DFT results

Task: estimate the HSE06 result for the O self-interstitial paired with Hf-site Zr (O_i–Zr_Hf) in m-HfO2.
Answer: association energy for Fermi level at the host's own trapped hole's level (positive = bound) 0.04 eV, association energy for EF = Ev + Eg/2 (positive = bound) 0.07 eV, association energy for n-type limit, EF = Ec (positive = bound) -0.04 eV and association energy for neutral defects (positive = bound) 0.06 eV